First-principles data

Formula  Symmetry  Case  Method  Remark  Result
tetragonal perovskite PbVO₃  -  -  LDA  -  D(E) averaged from about 0.4 eV below to about 0.4 eV above E_F 0.384 states/eV per atom; degree of spin polarisation around E_F 93.44 %; maximum site-projected spin moment 1.074 Bohr magnetons
Zn7S5Se2  Imm2  neutral Se vacancy, 28-atom cell, from the pure elements  PBEsol  -  energy of formation 3.57 eV
orthorhombic Mg₂Zn₃Ga₄  Fmmm  -  r2SCAN  -  D(E) averaged from about 0.4 eV below to about 0.4 eV above E_F 0.319 states/eV per atom
CaPdCuZn  R3m  (11-20) surface, 8.5 Å film  PBEsol  -  D(E) averaged from about 0.2 eV below to about 0.2 eV above E_F 0.469 states/eV per atom
rhombohedral Pb₃SnS₃Se  R3m  (112̄0)-oriented surface, film thickness 6.3 Å  HISS+SOC  doubtful: the cell's symmetry or starting geometry may have kept it from a lower structure  CBM depth below vacuum 3.93 eV
orthorhombic CsKMgSnS₄  I222  -  r2SCAN  -  average volume per atom 27.9 Å³/atom
trigonal Ba₃FeSn₂O₉  P3̄m1  strontium substitutional on barium (site 2 of 2), 1 of 9 replaced  r2SCAN  -  a-axis lattice constant 5.742 Å; lattice parameter c 7.047 Å; average distance from the dopant site to its 12 nearest neighbors 2.832 Å; relative change in mean atomic volume -0.669 %
hexagonal SrHOBr  P6₃mc  (112̄0)-oriented surface, film thickness 6.2 Å  HISS  -  CBM depth below vacuum 1.47 eV
tetragonal Co₄Pt₃  I4/mmm  -  PBEsol  -  average volume per atom 12.6 Å³/atom
In2S3  R-3c  Ir substituting for In, 1 in 12  vdW-DF2  doubtful: it includes the strain energy of another functional's geometry  substitutional energy 0.79 eV
tetragonal Ti₅CN₄  I4/mmm  neutral titanium vacancy (next to 4 C and 2 N), periodic cell with 50 atoms  HSE06  -  D(E) averaged from about 0.4 eV below to about 0.4 eV above E_F 0.270 states/eV per atom
orthorhombic Rh₅Si₃  Pbam  -  MACE-MPA-0 (machine-learned potential)  -  ΔE_f -0.77 eV atom⁻¹
hexagonal InAl₂C  P6₃/mmc  gallium substitutional on indium, 1 of 8 replaced  PET-MAD-S 1.6 (machine-learned potential)  -  substitutional energy -0.21 eV
monoclinic InBiS₂  C2/m  (0 1 0)-oriented surface, film thickness 5.6 Å  r2SCAN  -  surface energy 0.36 J/m2
monoclinic Ga₂SSe₂  Cm  (0 1 0)-oriented surface, film thickness 11.3 Å  PET-OMat-S+D3(BJ) (machine-learned potential)  -  surface energy 0.47 J/m2
VPd11  Cmmm  (010) surface, 5.8 Å film  r2SCAN  -  E_vac − E_F 4.91 eV
hexagonal Nb₄B₂SnS  P6̄m2  -  r²SCAN+SOC  -  D(E) averaged from about 0.2 eV below to about 0.2 eV above E_F 0.375 states/eV per atom
rhombohedral LaYBiTe  R3m  phosphorus substitutional on tellurium, 1 of 7 replaced  LDA  -  substitutional energy -0.17 eV
tetragonal Ta₂WC₃  I4/mmm  (1 1 0)-oriented surface, film thickness 8.8 Å  LDA  -  E_vac − E_F 4.21 eV
rhombohedral YHI₂  R3m  -  r²SCAN+D3(BJ)  doubtful  electron effective mass m* 0.84 m_0
rhombohedral Pb₂ScBiO₆  R3̄  -  MVS  -  electron effective mass m* 0.54 m_0
monoclinic AgInSe₂O₈  C2/m  fluorine substitutional on oxygen (site 2 of 3), 1 of 32 replaced  r2SCAN  -  net spin magnetisation per cell 1 Bohr magnetons; maximum site-projected spin moment 0.395 Bohr magnetons
Ti3MoC3N  R3m  (11-20) surface, 7.6 Å film  HSE12s  doubtful: it includes the strain energy of another functional's geometry  surface energy 3.42 J/m2
tetragonal Co₅Sn₇  I4mm  ruthenium substitutional on cobalt (9-fold site), 1 of 15 replaced  PBEsol  -  substitutional energy 0.18 eV